crystal & space group & system & functional & remark & result \\
\hline
tetragonal (P42/nmc) Hf$_{0.5}$Zr$_{0.5}$O$_{2}$:Gd,F with Gd at a cation-site fraction of 12.5% and F at an anion-site fraction of 6.25% & - & zero external stress, random alloy modelled by one Hf$_{14}$Zr$_{14}$Gd$_{4}$O$_{60}$F$_{4}$ SQS & DFT (PBEsol) & not checked against measurements; the tetragonal cell is distorted, and is tetragonal only on average & average high-frequency dielectric constant ε$_{∞}$ 5.14 \\
the reaction N2H4* → 2 NH2* on Mo(321) precovered with 2.7 CH2CHCH2 per nm² & - & 1.11 nm² cell & optB88-vdW//rev-vdW-DF2 & the same calculation in rev-vdW-DF2 missed its lab check on clean surfaces' barriers; the layer rearranges into a higher form than its reference, and a lower one may exist & barrier height from the adsorbed reactant to the transition state 0.08 eV \\
MgZnO$_{2}$ & Pmc2$_{1}$ & substitutional Be impurity at the Zn site (Be$_{\mathrm{Zn}}$), ordered alloy & r2SCAN with HSE06 band edges + a polaron self-interaction correction & the host's gap may be too narrow & (0/+1) donor level above the valence band 0.45 eV; donor ionization energy (0/+1) 3.41 eV \\
otherwise clean (10-10)-oriented InN surface & - & reaction GaCl2* + H* → GaCl* + HCl(g) (elimination from an adsorbed fragment; the group's Cl leaves with the other site's H) at two bonded surface atoms (In-H and N-GaCl2), in-plane supercell area 1.61 nm² & r2SCAN+rVV10 & not checked against measurements; the products lie above the transition state; the saddle covers only part of the step; the surface rearranged as it relaxed & activation energy E$_{a}$ 0.27 eV; energetic span δE, max(E$_{j}$ − E$_{i}$) with state j after state i, desorption included 2.13 eV \\
bare AlN(10-10) & - & band of the symmetric Si-C stretch of CH3 bonded to Si (mixed with the Al-N stretch of N bonded to three Al and Si; skeletal bend at Al bonded to four N; the higher in wavenumber of 2 such; one mode per cell) at the reacting site after the step SiMe3(NMe2) → SiMe3* + NMe2*, 0.9 nm² cell & DFT (PBEsol) & the product may have lower forms & average bond length for the stretching mode 1.871 angstrom \\
Ca-doped, O-deficient tetragonal Hf$_{0.75}$Zr$_{0.25}$O$_{2}$ (P42/nmc) with Ca on 6.25% of cation sites and compensating vacancies on 3.12% of O sites & - & zero external stress, random alloy modelled by one Hf$_{23}$Zr$_{7}$Ca$_{2}$O$_{62}$ SQS & HSE06 hybrid DFT & not checked against measurements; the tetragonal cell is distorted, and is tetragonal only on average & average high-frequency dielectric constant ε$_{∞}$ 4.39 \\
aqueous H$_{2}$PO$_{4}$⁻ cleavage of the Si-O bond of Si(OH)$_{2}$-O in a Si(OH)$_{2}$O(SiH$_{2}$O)$_{3}$ ring cluster for SiO$_{2}$ & - & 3 extra explicit H2O, [etchant] = 1 M, associative pathway & r2SCAN-D4/SMD//B3LYP-D4 & this method missed its lab check; the change with temperature is unreliable & log10 k (Eyring, per bond, k in s⁻¹, 80 °C, 1 M etchant) 1.6; log10 k (Eyring, per bond, k in s⁻¹, 160 °C, 1 M etchant) 1.7 \\
co-substituted orthorhombic Hf$_{0.5}$Zr$_{0.5}$O$_{2}$ (space group Pbcn, No. 60) with 12.5% Ta occupancy of the cation sites and 6.25% N occupancy of the anion sites & - & zero external stress, random alloy modelled by one Hf$_{14}$Zr$_{14}$Ta$_{4}$O$_{60}$N$_{4}$ SQS & r2SCAN+rVV10 & not checked against measurements & relative energy with respect to the ferroelectric Pca2_1 phase 70.8 meV per formula unit \\
otherwise H-covered 3C-SiC(001)-2×1 & - & reaction CH3Cl(g) → CH3* + Cl* (dissociative adsorption) at the two atoms of one dimer (bare Si and bare Si), in-plane supercell area 1.52 nm² & r2SCAN+rVV10 & - & TS distance between the C and Si atoms that become bonded 3.62 angstrom; TS distance between the Cl and Si atoms that become bonded 2.18 angstrom; transition-state interatomic distance of the C–Cl bond broken in the reaction 2.13 angstrom; lower bound on ν$_{imag}$ at the transition state 615 cm-1 \\
Na_i in amorphous Ta$_{4}$N & - & relaxed from the largest voids, site-averaged & r2SCAN meta-GGA & this method missed its lab check; a learned potential made the glass; single hops understate the barrier to diffusion & energy barrier of the most facile single hop 2.07 eV; saddle-point energy of the lowest-barrier hop relative to bulk Na 4.56 eV \\
amorphous Ga2O3 & - & O atom (bonded to 3 Ga; 3.71 Å from the defect) at interstitial H (charge -1; as a hydroxyl; nearest metals Ga at 2.4 Å, Ga at 2.4 Å, Ga at 2.6 Å, Ga at 2.6 Å and Ga at 2.6 Å) & r2SCAN meta-GGA & not checked against measurements; a learned potential made the glass; metals trap two of the electrons; includes a lasting rearrangement of the glass; without the cell's charged background, about 0.2 eV higher per unit of positive charge; with the core hole its sign may differ & initial-state O 1s core-level shift (CLS) from the mean O binding energy in the defect-free film 0.30 eV; initial-state ΔBE(O 1s) vs. the same atom without the defect 0.03 eV \\
isolated N adatom on an unsupported 1T-ZrS$_{2}$ monolayer & - & - & r2SCAN+rVV10 & a further charge may be stable & lowest-energy charge state for a mid-gap Fermi level 0.00 e \\
hydrogenated amorphous silicon carbide (SiC:H) with 42% H (modelled as Si40C44H60) & - & reaction Si-H + HBr → Si-Br + H2 of one molecule with one Si-H bond, at one 1.48 Å bond picked as typical, with the attacked Si bonded to 1 H, 1 C and 2 Si, and the leaving H to 1 Si, at the transition state & r2SCAN+rVV10 & the glass is a bond-switching model; the highest of 2 saddles; a higher saddle may lie on the way & magnitude of the imaginary frequency with all other glass atoms fixed 56 cm-1; distance between the attacked Si and the leaving H 2.78 angstrom; Si–Br_mol distance at the attacked Si 3.13 angstrom; Br(molecule)–H(transferred) distance 3.13 angstrom; H–H distance between the leaving and transferred atoms 0.75 angstrom \\
a-InGaZnO (In:Ga:Zn = 1:4:1) & - & O atom (bonded to 3 Ga; 3.38 Å from the defect) at interstitial H (charge +1; as a hydroxyl; nearest metals Ga at 2.3 Å, Ga at 2.6 Å, In at 2.7 Å, Zn at 3.0 Å and Ga at 3.2 Å) & HSE06 on r2SCAN geometries & such values missed their lab check; a learned potential made the glass & C_Q(¹⁷O) 6.15 MHz \\
beta-ZrF$_{4}$ (-111) & - & ligand transfer F* + AlCl2(CH3) → Cl* + AlFCl(CH3), which hands Cl to a top Zr atom (originally bonded to 6 F), 1.80 nm² slab cell & HSE06-D3(BJ)//r2SCAN+rVV10 & r2SCAN+rVV10 missed its lab check on barriers; a higher saddle may lie on the way & forward activation barrier starting from the adsorbed reactant 0.62 eV; ΔE$_{TS}$ (relative to the separated reactants) -1.00 eV; E$_{TS}$ − E$_{products}$(ads) 0.33 eV; highest overall barrier between any state and a later state, with the desorption step counted 1.64 eV \\
K-doped perovskite SrHfO$_{3}$ with 1 V_O (2 K_Sr per 8 f.u.) & - & lowest-energy configuration found, zero stress, space group Pm & r2SCAN+rVV10 & not checked against measurements & ⟨Sr–X⟩ bond length 2.718 angstrom; shortest Sr bond length 2.510 angstrom; effective coordination number (ECoN) of Sr 8.9; greatest distance of any Sr atom from its ideal site 0.21 angstrom; ⟨K–X⟩ bond length 2.974 angstrom; shortest K bond length 2.616 angstrom \\
wurtzite ZnO & - & Zn vacancy adjacent to a substitutional N impurity at the O site (V$_{\mathrm{Zn}}$–N$_{\mathrm{O}}$), net magnetization 1 μB (q = +2), 2 μB (q = +1) & r2SCAN meta-GGA & one charge is never the lowest (negative U); the same atoms are lower as another defect; it has rearranged away from the named sites; this method missed its lab check & (+1/+2) double donor level above the valence band 0.39 eV; (+1/+2) double donor level below the conduction band 0.87 eV \\
zinc on the hafnium site near the interface of a-HfO$_{2}$ on a-InGa$_{3}$Zn$_{2}$O$_{8}$ & - & layer: amorphous HfO$_{2}$, distance from interface 1: 1.0 Å, bonded atoms: 5 O & TASK & one site in one model; a metastable level in HSE06; involves a charge at which the stack's own anions bond to each other; the same calculation in HSE06 missed its lab check & 0/-1 trap level above the valence band edge of amorphous InGa$_{3}$Zn$_{2}$O$_{8}$ 1.43 eV \\
bixbyite In$_{2}$O$_{3}$ & Ia-3 & substitutional C impurity at the O site (C$_{\mathrm{O}}$), charge +3, spin 1/2, about C1 symmetry, nucleus: In with 5 O at 2.09 to 2.18 Å, 4.19 Å from the atom with the most spin & PBEsol on HSE06 geometries & this charge is never the stable one; the isotropic part lacks core polarization & A$_{iso}$(¹¹⁵In) 117 MHz; anisotropic ¹¹⁵In hyperfine interaction constant b (A∥ = a + 2b) 1.69 MHz \\
SiBr$_{2}$CH$_{3}$(ads) → SiBrCH$_{3}$(ads) + Br(ads) on Si-terminated Mo$_{5}$Si$_{3}$(110) & - & - & r2SCAN+rVV10//rev-vdW-DF2 & not checked against measurements & ΔE of reaction with adsorbates at infinite separation -0.99 eV \\
hydroxylated (-111) face of monoclinic-phase ZrO$_{2}$ bearing 4.5 bridging OH groups per square nanometer & - & surface O atom (bonded to H and Zr; accepting an H bond from O; 0.4 Å above the adsorbate-free surface's top heavy atom) beside intact adsorbed 1,3-dimethylimidazol-2-ylidene, surface coverage 0.75 nm⁻² & PBEsol ΔSCF on r2SCAN+rVV10 geometries & its lab check passed, but had no case like this; a bond of the surface opens & BE(O 1s) relative to E$_{vac}$ of the surface prior to adsorption (single-line experimental calibration) 535.44 eV; XPS chemical shift of O 1s from the substrate component 0.62 eV \\
5-layer stack of H-MoTe2 in AbA CaC AbA BcB CaC stacking & - & sites labeled bottom to top, uppercase for anions and lowercase for cations & rev-vdW-DF2 & not checked against measurements & energy of the valence band top measured from the vacuum level above -5.063 eV; E$_{C}$ − E$_{vac}$,top -4.290 eV \\
lanthanum–cerium co-doped tetragonal Hf$_{0.5}$Zr$_{0.5}$O$_{2}$ (P42/nmc), on 6.25% and 3.12% of cation sites respectively, with 1.56% of O sites vacant as compensation & - & zero external stress, random alloy modelled by one Zr$_{15}$Hf$_{14}$La$_{2}$CeO$_{63}$ SQS & r2SCAN+rVV10 & this method missed its lab check & relative energy with respect to the ferroelectric Pca2_1 phase 14.6 meV per formula unit \\
non-crystalline In-Ga oxide of metal composition In:Ga = 1:1 & - & In atom (neighbours O at 2.05, 2.05, 2.05 and 2.07 Å; nearest metal Ga at 3.16 Å; 4.93 Å from the defect) at an O vacancy with one H 3.1 Å away (charge 0; as H on metal; the missing O was bonded to 1 In and 2 Ga; the metals nearest to the vacant site are Ga at 1.9 Å, Ga at 2.2 Å, In at 2.2 Å, Ga at 2.6 Å and Ga at 3.5 Å) & HSE06 on r2SCAN geometries & a learned potential made the glass; it may ionize in a larger cell; this form is never the stable one in HSE06 & integrated s spin density within the atom's PAW sphere 0.002 electrons; l = 1 projected spin population in the atom's PAW augmentation sphere 0.000 electrons; l = 2 spin population in the atom's PAW augmentation sphere 0.000 electrons \\
o-HfO$_{2}$ & Pca2$_{1}$ & substitutional Zr impurity at the Hf site adjacent to a substitutional Ti impurity at the Hf site (Zr$_{\mathrm{Hf}}$–Ti$_{\mathrm{Hf}}$), charge -2, spin 1, about C1 symmetry, nucleus: Hf with 7 O at 2.06 to 2.23 Å, 3.38 Å from the atom with the most spin & r2SCAN on HSE06 geometries & hardly checked against measurements for such a metal; the electron may be partly the host's own; the isotropic part lacks core polarization & A$_{iso}$(¹⁷⁷Hf) 2.73 MHz; ¹⁷⁷Hf dipolar HFC A$_{dip}$ (A∥ = A$_{iso}$ + 2A_dip) -0.17 MHz \\
diamond-cubic Ge & Fd-3m & interstitial Cr atom (Cr$_{\mathrm{i}}$), at the measured lattice, charge +1, spin 5/2, about Td symmetry, nucleus: Cr with 10 Ge at 2.57 to 2.86 Å, part of the defect and with the most spin & DD-PBE0 on HSE06 geometries & - & integrated spin magnetization in the atom's Voronoi volume 3.998 electrons \\
O/W(110) (2×1), 0.5 ML in threefold hollow sites & - & band of the C-H stretch of CH3 bonded to N (the lower in wavenumber of 2 such; one mode per cell) at the reacting site after the step SiMe3(NMe2) → SiMe3* + NMe2*, 1.1 nm² per periodic cell & DFT (PBEsol) & the product may have lower forms & average bond length for the stretching mode 1.128 angstrom \\
Au & Fm-3m & cleavage on the (110) plane, cut across the 1.46 Å interlayer gap & r2SCAN meta-GGA & - & unrelaxed separation energy at an opening displacement of 0.15 Å 0.063 J/m^2; unrelaxed separation energy at an opening displacement of 0.3 Å 0.210 J/m^2; unrelaxed separation energy at an opening displacement of 0.45 Å 0.398 J/m^2; unrelaxed separation energy at an opening displacement of 0.6 Å 0.602 J/m^2; unrelaxed separation energy at an opening displacement of 0.8 Å 0.873 J/m^2; unrelaxed separation energy at an opening displacement of 1.05 Å 1.186 J/m^2 \\
bare Co(0001) facet & - & reaction NH3 → NH2* + H* (dissociative adsorption), in-plane supercell area 0.84 nm² & r2SCAN+rVV10 & - & Bader charge of reacting N (TS) -1.14 e; Bader charge of reacting H (TS) 0.05 e \\
CH3 adsorbed on Rh(111) precovered with 1.9 (Cp) per nm² & - & 1.57 nm² cell & RPBE//rev-vdW-DF2 & the same calculation in rev-vdW-DF2 missed its lab check on clean surfaces & chemisorption or physisorption energy (negative if bound) -1.43 eV \\
surface step Ir(CH$_{2}$CH)(C$_{2}$H$_{4}$)(acac)* → Ir(CH$_{2}$CH)(C$_{2}$H$_{4}$)* + acac* on the Ir(100) surface & - & acac: acetylacetonate & rev-vdW-DF2 & this method missed its lab check; the saddle has no imaginary mode on a rigid slab; the barrier may be too low, as DFT didn't follow the whole path & barrier height from the adsorbed reactant to the transition state 0.68 eV \\
diamond(100)-(2×1), with one H on each dimer atom & - & etch step (*C)2(*CH)CH + HF(g) → (*C)(*CH)CHF + *CH (HF breaking the C-C back bond), A$_{cell}$ = 1.01 nm² & rev-vdW-DF2//r2SCAN+rVV10 & r2SCAN+rVV10 missed its lab check on barriers & E(TS) − E(adsorbed reactants) 4.23 eV; ΔE$_{TS}$ vs. isolated reactants 4.13 eV; reverse activation barrier 0.76 eV; overall reaction barrier, taken as the greatest climb from any state to one after it 4.23 eV \\